Simulation summary

Crystal; Symmetry; System; Functional; Lowest optical phonon at the zone centre (negative if imaginary) [cm⁻¹]
zinc-blende InAs; F-43m; -1.6% biaxial strain in the (001) plane; GFN1-xTB (tight binding); 230.8
InBSb2; P3m1; -; PET-MAD-S 1.6 (machine-learned potential); 46.93
Al2GaYN4; P3m1, trigonal; -; PET-MAD-S 1.6 (machine-learned potential); 63.82
anti-CdI2-type Ta2C; -; -1% biaxial strain in the (0001) plane; DFT-PBE; 125.4